DFT results

[HSE06] Sb on Si's site near the interface of nitrided SiO2 on the polar faces of 4H-SiC, nitrided SiO2/4H-SiC interface 1 (Si face, (0001)), 3.1 Å into the 4H-SiC (remark: one site in one model; shallow levels aren't counted): equilibrium charge state for E_F = E_VBM of 4H-SiC = 1 e, defect charge state with the Fermi level at the conduction band edge of 4H-SiC = -1 e